First-principles data

monoclinic BaTiO3 (C2/m), (001) slab, 12.1 Å thick film by r2SCAN+D3(BJ)-ATM => valence band maximum below the vacuum level 6.35 eV
hexagonal TaWMo2Co12 (P-6m2), vanadium substituting for Mo, substitution level 1/6 by r2SCAN+rVV10 (remark: doubtful: it includes the strain energy of another functional's geometry) => energy of substitution -0.63 eV
hexagonal Ti2FeAl3 (P6_3/mmc), neutral Ti-site vacancy, 36-atom simulation cell, with respect to the elemental phases by PBEsol => formation enthalpy 2.60 eV
Ni6InGaN (F-43m) by MACE-MPA-0 (machine-learned potential) => G_Hill 50.74 GPa, E_Hill 137.2 GPa, highest Γ-point phonon frequency of the simulation cell 523.1 cm⁻¹, ΔE_mix vs. Fm-3m Ni6In2N and Fm-3m Ni6Ga2N 14.33 meV/atom, Poisson's ratio (Voigt–Reuss–Hill average) 0.352, polycrystalline P-wave velocity 5.061 km/s